{"formula": "In3GaBi4", "sg": "P-43m, #215", "case": "germanium substituting for gallium, substituted fraction x = 1/4", "xc": "LDA", "mean density of states in a window of roughly ±0.4 eV centred on EF [states/eV per atom]": 0.477}
{"formula": "δ-Pd2Al3", "xc": "rev-vdW-DF2", "mean density of states in a window of roughly ±0.4 eV centred on EF [states/eV per atom]": 0.238}